Simulation summary

At the r2SCAN+rVV10 level, a surface Ir atom (bonded to O and 9 Ir, and to Hf of the adsorbate; 1.3 Å below the adsorbate-free surface's top heavy atom) beside reacted HfI4 (split into HfI3 (on Ir and O) and I (on Ir)) on Ir(111)-(2×2) with 0.25 ML of O in fcc sites (surface coverage 0.98 nm⁻²) (remark: other products may be lower) shows a length of the Ir–O bond of 2.09 Å, a min. Ir-Ir bond distance of 2.63 Å, a longest Ir–Ir bond length of 2.76 Å and a bond length between surface Ir and adsorbate Hf of 2.75 Å. At the r2SCAN+rVV10 level, an Ir atom (bonded to 6 O) of gaseous tris(acetylacetonato)iridium (Ir(acac)3) (single molecule in vacuum) shows a length of the Ir–O bond of 2.00 Å.